Calculated properties

[DFT-PBEsol] CuGaSe2 [Pmn21], -1% biaxial strain in the (100) plane: DOS within ~0.2 eV of EF = 0.043 states/eV per atom, strain energy per atom = 1.455 meV atom⁻¹, average in-plane stress (σxx + σyy)/2 (tensile > 0) = -1.063 GPa
[DFT-PBEsol] ScB4As5 [R3m, #160]: DOS within ~0.2 eV of EF = 0.399 states/eV per atom
[DFT-r2SCAN] MnCdTe2 [P-3m1, #164]: DOS within ~0.2 eV of EF = 0.090 states/eV per atom, spin polarization ratio near the Fermi energy = 80.69 %, largest single-site spin moment (m_max) = 4.388 Bohr magnetons
[GFN1-xTB (tight binding)] Si4CGe3 [Amm2], +1.6% uniaxial strain along [010], other dimensions held: DOS within ~0.2 eV of EF = 0.153 states/eV per atom, strain energy per atom = 2.417 meV atom⁻¹, uniaxial stress (+ tensile, − compressive) = 2.476 GPa